Simulation summary

When a Zn atom (bonded to 4 O; 2.50 Å from the defect) at interstitial H (charge +1; as a hydroxyl; nearest metals Zn at 2.5 Å, Ga at 2.5 Å, Zn at 2.5 Å, Ga at 2.7 Å and Zn at 3.0 Å) in InGaZnO4 (amorphous, low density, 5.53 g/cm³) is calculated with DFT-r2SCAN (remark: not checked against measurements; a learned potential made the glass; without the cell's charged background, about 0.2 eV higher per unit of positive charge; with the core hole its sign may differ), the initial-state Zn 1s core-level shift (CLS) from the mean Zn binding energy in the defect-free film is 0.88 eV and the initial-state Zn 1s core-level binding energy shift relative to the same atom in the defect-free structure is 0.58 eV.
We ran DFT-r2SCAN on a Zn atom (bonded to 4 O; 3.93 Å from the defect) at an O vacancy (charge 0; the missing O was bonded to 3 In; nearest metals In at 1.8 Å, In at 1.9 Å, In at 2.7 Å, Zn at 3.0 Å and Zn at 3.3 Å) in amorphous ternary oxide containing indium and zinc in a mole ratio of 1 to 1 (remark: not checked against measurements; a learned potential made the glass; with the core hole its sign may differ) and found that its initial-state Zn 1s core-level shift (CLS) from the mean Zn binding energy in the defect-free film is 0.02 eV and its initial-state Zn 1s core-level binding energy shift relative to the same atom in the defect-free structure is 0.09 eV.